Simulation summary

We ran LDA+SOC on Hf3Si2 in P4/mbm and found that its N(E) within ~0.4 eV of EF is 0.685 states/eV per atom.

When ZrW2MoN2 in P4mm is calculated with optB88-vdW, the N(E) within ~0.4 eV of EF is 0.636 states/eV per atom.

We ran TASK on Ag_Zn (site 1 of 3) in AlCa2Zn3 in Cm (16.7% Ag-doped) and found that its N(E) within ~0.4 eV of EF is 0.378 states/eV per atom.

We ran GGA-PBEsol on a neutral Mo vacancy (site 2 of 4) in Nb2Mo3 in P4/mmm (40-atom cell) and found that its N(E) within ~0.4 eV of EF is 0.676 states/eV per atom.

When Nb3S4 in P63/m is calculated with HSE, the N(E) within ~0.4 eV of EF is 0.311 states/eV per atom.

We ran HSE on Al_Co in AgAu2CoIn in P3m1 (site fraction 1/6) and found that its N(E) within ~0.4 eV of EF is 0.299 states/eV per atom, its spin polarization near EF is -7.17 % and its maximum site-projected spin moment is 2.042 μ_B.

When GaInPd12W2 in I4/mmm is calculated with r2SCAN-L, the N(E) within ~0.4 eV of EF is 0.678 states/eV per atom and the energy of mixing ΔE_mix (reference states: WPd6In and WPd6Ga, both in space group P4/mmm) is 4.056 meV atom⁻¹.

We ran HISS on a neutral Y vacancy in Y2Pd6B in P4/mmm (36-atom cell) and found that its N(E) within ~0.4 eV of EF is 0.231 states/eV per atom.

We ran GGA-PBEsol on Co4CuNi5 in Cm and found that its N(E) within ~0.4 eV of EF is 1.148 states/eV per atom, its spin polarization near EF is -64.67 % and its maximum site-projected spin moment is 1.710 μ_B.

We ran GGA-PBEsol on Va_Fe⁰ in CuFeGa2Hf2Ir2 in P-4m2 (simulation box of 32 atoms) and found that its N(E) within ~0.4 eV of EF is 0.449 states/eV per atom, its spin polarization near EF is 4.65 %, its net spin magnetization integrated over the cell is 0.239 μ_B and its maximum site-projected spin moment is 0.189 μ_B.

We ran r²SCAN on Ge substituting for Ga in CaPtPdGa2 in I-4m2 (1 in 10) and found that its N(E) within ~0.4 eV of EF is 0.447 states/eV per atom.

When In_Sn in NiAs-type CuSn (6.25% In-doped) is calculated with LDA, the N(E) within ~0.4 eV of EF is 0.299 states/eV per atom.

We ran AM05 on K_La in LaMg9Y2 in R-3m (site fraction 1/4) and found that its N(E) within ~0.4 eV of EF is 0.883 states/eV per atom.

When Li_Cu (site 1 of 2) in Ag3Cu4 in R3 (25% Li-doped) is calculated with HSE, the N(E) within ~0.4 eV of EF is 0.230 states/eV per atom.

We ran GGA-PBEsol on Au3BiSn3 in R-3 and found that its N(E) within ~0.4 eV of EF is 0.400 states/eV per atom.

We ran HSE on Va_Ga⁰ (next to 3 Ga, 2 Pt and 4 Zr) in Ga2PtZr in Pnma (simulation box of 32 atoms) and found that its N(E) within ~0.4 eV of EF is 0.270 states/eV per atom.

We ran GGA-PBEsol on a neutral Fe vacancy (site 1 of 2) in NaFe2BiO6 in R3 (40-atom cell) (remark: doubtful: the moment doesn't fit the electron count, so bands are partly filled on this k-mesh) and found that its N(E) within ~0.4 eV of EF is 0.322 states/eV per atom, its spin polarization near EF is -3.85 %, its net spin magnetization integrated over the cell is 21.66 μ_B and its maximum site-projected spin moment is 2.505 μ_B.

When B_C (site 1 of 5) in C5Ta4V5W in P3m1 (20% B-doped) is calculated with HSEsol, the N(E) within ~0.4 eV of EF is 0.302 states/eV per atom.

When Cu in Fm-3m is calculated with OFR2, the N(E) within ~0.4 eV of EF is 0.300 states/eV per atom.

When Ag_Au (next to 2 Au, 3 In and 4 Sb) in Au4In3Sb in Pmm2 (site fraction 1/16) is calculated with SCAN+rVV10, the N(E) within ~0.4 eV of EF is 0.325 states/eV per atom.

We ran r²SCAN on C4NOZr6 in C2/m and found that its N(E) within ~0.4 eV of EF is 0.245 states/eV per atom, its arithmetic mean of the Voigt and Reuss shear moduli is 170.8 GPa, its VRH Young's modulus is 410.7 GPa, its energy of mixing ΔE_mix (reference states: Zr6C5O and Zr6N5O, both in space group C2/m) is -21.80 meV atom⁻¹, its Hill-averaged Poisson ratio is 0.203 and its isotropic aggregate VP is 8.216 km/s.

We ran LAK on Al_Sn in MoNbSn4 in I4/mcm (12.5% Al-doped) and found that its N(E) within ~0.4 eV of EF is 0.587 states/eV per atom.

We ran HSE12s on Cu3Ir4O12 in Im-3 and found that its N(E) within ~0.4 eV of EF is 0.388 states/eV per atom.

We ran LDA on O4Ti3 in Fmmm and found that its N(E) within ~0.4 eV of EF is 0.395 states/eV per atom.